Simulation summary

r2SCAN predicts that Ta5C3 (space group Cm) has a ΔEf of -0.70 eV per atom.
r²SCAN+rVV10 gives Fe2Ga2Te5 (space group C2, No. 5) a ΔEf of -0.23 eV per atom.
r2SCAN gives GaHfO2(BO3) (space group Cc, No. 9) a ΔEf of -2.84 eV per atom.
r2SCAN gives phosphorus pentoxide (P4O10) (space group R3, No. 146) a ΔEf of -2.06 eV per atom. Measurements on P4O10 (phase not stated) find a formation enthalpy of -713.2 kcal/mol (298 K, relative to white phosphorus).
r²SCAN+U predicts that Ca3Co2O5 (space group P-3m1, No. 164) has a ΔEf of -2.41 eV per atom.
r²SCAN+rVV10 gives ZnAlPO (space group P1, No. 1) a ΔEf of -1.53 eV per atom.
r²SCAN+rVV10 gives In2TeS5 (space group P-1, No. 2) a ΔEf of -0.41 eV per atom.
r2SCAN predicts that SrCa4Si2 (space group Cm, No. 8) has a ΔEf of -0.45 eV per atom.